HSE06 on r2SCAN geometries gives tin-doped InSb (F-43m) with a dopant concentration of 4.5×10²⁰ atoms/cm³ (3.12% of the antimony replaced) (neutral dopants in a periodic supercell, lattice constants fixed at the undoped r2SCAN+rVV10 values, without SOC) (remark: not checked against measurements) an impurity scattering potential for holes (rms matrix element times cell volume) at q = 0.48 Å⁻¹ and 0.25 eV from the valence band edge of 93 eV Å³.
r2SCAN gives AlP (F-43m) with 6.25% of the P atoms replaced by C (1.5×10²¹ cm⁻³) (neutral dopants on a regular lattice, r2SCAN cell of the dopant-free crystal, SOC off) (remark: not checked against measurements) an impurity scattering potential for holes (rms matrix element times cell volume) at q = 0.81 Å⁻¹ and 0.16 eV from the valence band edge of 25 eV Å³.